Computed values

Formula; Space group; Functional; Result
MnFeSi; P3m1; r2SCAN; "imaginary part of the interband dielectric function at 0.5 eV 27; imaginary part of the interband dielectric function at 0.75 eV 25; imaginary part of the interband dielectric function at 1 eV 29; imaginary part of the interband dielectric function at 1.25 eV 28; imaginary part of the interband dielectric function at 1.5 eV 27; imaginary part of the interband dielectric function at 2 eV 22"
Pd4Au3; Immm, no. 71; r2SCAN; "imaginary part of the interband dielectric function at 0.5 eV 50; imaginary part of the interband dielectric function at 0.75 eV 49; imaginary part of the interband dielectric function at 1 eV 41; imaginary part of the interband dielectric function at 1.25 eV 29; imaginary part of the interband dielectric function at 1.5 eV 22; imaginary part of the interband dielectric function at 2 eV 16"
NiBe (nickel beryllide); Pm-3m, no. 221; r2SCAN; "imaginary part of the interband dielectric function at 0.5 eV 34; imaginary part of the interband dielectric function at 0.75 eV 25; imaginary part of the interband dielectric function at 1 eV 20; imaginary part of the interband dielectric function at 1.25 eV 18; imaginary part of the interband dielectric function at 1.5 eV 17; imaginary part of the interband dielectric function at 2 eV 17"
Mg4PtSi2; R-3m, no. 166; r2SCAN; "imaginary part of the interband dielectric function at 0.5 eV 18; imaginary part of the interband dielectric function at 0.75 eV 22; imaginary part of the interband dielectric function at 1 eV 17; imaginary part of the interband dielectric function at 1.25 eV 12; imaginary part of the interband dielectric function at 1.5 eV 9.7; imaginary part of the interband dielectric function at 2 eV 11"
HgS (mercury sulfide); P42/mnm, no. 136; r²SCAN+rVV10; "imaginary part of the interband dielectric function at 3 eV 5.0; imaginary part of the interband dielectric function at 5 eV 6.8"
Pd8Zn2In; Immm, no. 71; r2SCAN; "imaginary part of the interband dielectric function at 0.5 eV 73; imaginary part of the interband dielectric function at 0.75 eV 48; imaginary part of the interband dielectric function at 1 eV 34; imaginary part of the interband dielectric function at 1.25 eV 30; imaginary part of the interband dielectric function at 1.5 eV 27; imaginary part of the interband dielectric function at 2 eV 20"
Ni2AgAl3; P4/mmm; r2SCAN; "imaginary part of the interband dielectric function at 3 eV 13; imaginary part of the interband dielectric function at 5 eV 9.2"
Rh2IrGa4; Cmmm, no. 65; r2SCAN; "imaginary part of the interband dielectric function at 0.5 eV 33; imaginary part of the interband dielectric function at 0.75 eV 29; imaginary part of the interband dielectric function at 1 eV 23; imaginary part of the interband dielectric function at 1.25 eV 20; imaginary part of the interband dielectric function at 1.5 eV 16; imaginary part of the interband dielectric function at 2 eV 17"
TiV4W3; P4/mmm, no. 123; r2SCAN; "imaginary part of the interband dielectric function at 3 eV 20; imaginary part of the interband dielectric function at 5 eV 19"
NaGaGeTe3; Cmcm, no. 63; r²SCAN+rVV10; "imaginary part of the interband dielectric function at 0.5 eV 0.58; imaginary part of the interband dielectric function at 0.75 eV 3.4; imaginary part of the interband dielectric function at 1 eV 2.6; imaginary part of the interband dielectric function at 1.25 eV 2.4; imaginary part of the interband dielectric function at 1.5 eV 2.4; imaginary part of the interband dielectric function at 2 eV 7.6"
RaLaBr4; C2/c, no. 15; r²SCAN+rVV10; "imaginary part of the interband dielectric function at 0.5 eV 0.37; imaginary part of the interband dielectric function at 0.75 eV 0.35; imaginary part of the interband dielectric function at 1 eV 0.33; imaginary part of the interband dielectric function at 1.25 eV 0.43; imaginary part of the interband dielectric function at 1.5 eV 1.4; imaginary part of the interband dielectric function at 2 eV 1.9"
Ca2Au3ZnAl4; P-4m2; r2SCAN; "imaginary part of the interband dielectric function at 0.5 eV 71; imaginary part of the interband dielectric function at 0.75 eV 47; imaginary part of the interband dielectric function at 1 eV 28; imaginary part of the interband dielectric function at 1.25 eV 20; imaginary part of the interband dielectric function at 1.5 eV 15; imaginary part of the interband dielectric function at 2 eV 13"